ZrRh6Ge4 (P-6m2), neutral Zr-on-Ge antisite (9-fold site), 33-atom cell, from the pure elements by HSE (remark: doubtful: it includes the strain energy of another functional's geometry) → E_form 0.8 eV